{"compound": "Cs4Pu3Si4O17", "space_group": "No. 1", "method": "r2SCAN+U", "net spin moment (with spin-orbit coupling) [μB per formula unit]": 9.56}
{"compound": "D019 CrCo3", "method": "r2SCAN", "log moment slope with log volume": 1.47, "hydrostatic bulk modulus [GPa]": 166}
{"compound": "K3Tb2DyO6", "space_group": "No. 12", "method": "r2SCAN", "mean Bader charge (K) [e]": 0.81, "mean Bader charge (Tb) [e]": 2.11, "mean Bader charge (Dy) [e]": 2.11, "mean Bader charge (O) [e]": -1.46}
{"compound": "Fe2Ni6Pt", "space_group": "No. 12", "method": "r2SCAN", "states at the Fermi level per eV per atom of its element (Fe 3d)": 0.53, "states at the Fermi level per eV per atom of its element (Ni 3d)": 0.84, "states at the Fermi level per eV per atom of its element (Pt 5d)": 0.59}
{"compound": "Cd3InCr8S16", "space_group": "No. 160", "method": "r2SCAN", "band centre from the Fermi level (filled shells, Cr 3d) [eV]": -3.52, "electrons per atom (filled shells, S 3p)": 4.8, "band centre from the Fermi level (filled shells, S 3p) [eV]": -4.44}
{"compound": "ZnIn2SnO6", "space_group": "No. 146", "method": "r2SCAN", "mean Bader basin volume (Zn) [Å³]": 9.5, "mean Bader basin volume (In) [Å³]": 11.9, "mean Bader basin volume (Sn) [Å³]": 10.2, "mean Bader basin volume (O) [Å³]": 12.8}
{"compound": "CoFe3Cr2(PO4)6", "space_group": "R3", "method": "r2SCAN+U", "hole mass (in the ab plane) [m_e]": 7.1, "hole mass (along c) [m_e]": 7.7}
{"compound": "Ca2Au3ZnSn4", "space_group": "P-4m2", "method": "r2SCAN", "interband ε2 (0.5 eV)": 63, "interband ε2 (0.75 eV)": 33, "interband ε2 (1 eV)": 20, "interband ε2 (1.25 eV)": 17, "interband ε2 (1.5 eV)": 20, "interband ε2 (2 eV)": 20}
{"compound": "RuRhPt6", "space_group": "No. 123", "method": "r2SCAN", "resistivity times mean free path along worst axis [×10⁻¹⁶ Ω m²]": 8.75}
{"compound": "Ac2OsO6", "space_group": "No. 14", "method": "r2SCAN", "mean Bader basin volume (Ac) [Å³]": 21.6, "mean Bader basin volume (Os) [Å³]": 9.9, "mean Bader basin volume (O) [Å³]": 15.0}
{"compound": "Hf3Pd2Zn3", "space_group": "No. 189", "method": "r2SCAN", "electrons per atom (filled shells, Hf 5d)": 3.2, "band centre from the Fermi level (filled shells, Hf 5d) [eV]": -2.48, "electrons per atom (filled shells, Pd 4d)": 9.1, "band centre from the Fermi level (filled shells, Pd 4d) [eV]": -4.48, "electrons per atom (filled shells, Zn 3d)": 9.9, "band centre from the Fermi level (filled shells, Zn 3d) [eV]": -7.31}
{"compound": "Sr2Al3Ge4", "space_group": "No. 64", "method": "r2SCAN", "energy of formation [eV per atom]": -0.37}
{"compound": "Sr2Rh5Ga4", "space_group": "No. 69", "method": "r2SCAN", "states at the Fermi level per eV per atom of its element (Sr 4d)": 0.19, "states at the Fermi level per eV per atom of its element (Rh 4d)": 0.54, "states at the Fermi level per eV per atom of its element (Ga 4s)": 0.042, "states at the Fermi level per eV per atom of its element (Ga 4p)": 0.38}
{"compound": "Li4Sn3O8", "space_group": "No. 166", "method": "r2SCAN shifted to the HSE06 gap", "refractive index at long wavelengths": 1.79, "electronic permittivity": 3.20, "refractive index at 589 nm": 1.82, "birefringence at long wavelengths": 0.067, "birefringence at 589 nm": 0.071, "Abbe number": 42}
{"compound": "Sc4SiSb", "space_group": "No. 15", "method": "r2SCAN", "calculated band gap with spin-orbit coupling [eV]": 0.00}
{"compound": "Au(SeH)Se", "space_group": "No. 12", "method": "r2SCAN+rVV10", "mean Bader charge (Au) [e]": 0.15, "mean Bader charge (H) [e]": 0.01, "mean Bader charge (Se) [e]": -0.08}